Formula; Space group; System; Method; Result
Sr2Cu2HfSe5; #12; -; HLE16; calculated band-gap energy 0.57 eV
B2 TiCo; -; +4.5% shear strain between [001] and [110]; PET-OMat-S (machine-learned potential); lowest optical-branch frequency at the BZ center (negative for an imaginary mode) 206.7 1/cm